CoHf2Zn (P4/mmm, No. 123); r²SCAN; average QTAIM charge of Hf: 1.25 e; average QTAIM charge of Co: -1.37 e; average QTAIM charge of Zn: -1.14 e
AuRhV2 (P4/mmm, No. 123); r²SCAN; average QTAIM charge of V: 1.01 e; average QTAIM charge of Rh: -0.82 e; average QTAIM charge of Au: -1.19 e
Ga3Mo2Zn9 (P-3m1, No. 164); r²SCAN; average QTAIM charge of Mo: 0.14 e; average QTAIM charge of Zn: 0.00 e; average QTAIM charge of Ga: -0.08 e
CoGa2Al6 (P-62m); r²SCAN; average QTAIM charge of Co: -4.48 e; average QTAIM charge of Ga: -1.80 e; average QTAIM charge of Al: 1.35 e
HfPtY (Pnma, No. 62); r²SCAN; average QTAIM charge of Y: 1.62 e; average QTAIM charge of Hf: 1.40 e; average QTAIM charge of Pt: -3.02 e
Ga2La4Zn (R-3m, No. 166); r²SCAN; average QTAIM charge of La: 1.08 e; average QTAIM charge of Zn: -0.82 e; average QTAIM charge of Ga: -1.74 e
O9Sr3Tc2Zn (P-3m1, No. 164); r²SCAN; average QTAIM charge of Sr: 1.65 e; average QTAIM charge of Zn: 1.43 e; average QTAIM charge of Tc: 2.31 e; average QTAIM charge of O: -1.22 e
LiO4RhTi (Imma, No. 74); r²SCAN; average QTAIM charge of Li: 0.91 e; average QTAIM charge of Rh: 1.33 e; average QTAIM charge of Ti: 2.32 e; average QTAIM charge of O: -1.14 e
AlCu8Ga2 (C2/m, No. 12); r²SCAN; average QTAIM charge of Cu: -0.25 e; average QTAIM charge of Ga: 0.19 e; average QTAIM charge of Al: 1.63 e
AuBr2Rb (R-3m, No. 166); r²SCAN+rVV10; average QTAIM charge of Rb: 0.86 e; average QTAIM charge of Au: 0.16 e; average QTAIM charge of Br: -0.51 e
beta-PbO2 (P42/mnm); r²SCAN; average QTAIM charge of Pb: 2.20 e; average QTAIM charge of O: -1.10 e
B4Mo5V (P4/m, No. 83); r²SCAN; average QTAIM charge of V: 0.94 e; average QTAIM charge of Mo: 0.59 e; average QTAIM charge of B: -0.97 e
Cu3I3P4S3 (Pnma, No. 62); r²SCAN+rVV10; average QTAIM charge of Cu: 0.38 e; average QTAIM charge of P: 0.47 e; average QTAIM charge of S: -0.61 e; average QTAIM charge of I: -0.40 e
Ru4RhGa5 (P4/mmm); r²SCAN; average QTAIM charge of Ru: -0.58 e; average QTAIM charge of Rh: -0.65 e; average QTAIM charge of Ga: 0.59 e
FMn2O3 (Amm2, No. 38); r²SCAN+U; average QTAIM charge of Mn: 1.98 e; average QTAIM charge of O: -1.08 e; average QTAIM charge of F: -0.72 e
Ca6Pd2Si (P-62m); r²SCAN; average QTAIM charge of Ca: 1.27 e; average QTAIM charge of Pd: -2.45 e; average QTAIM charge of Si: -2.70 e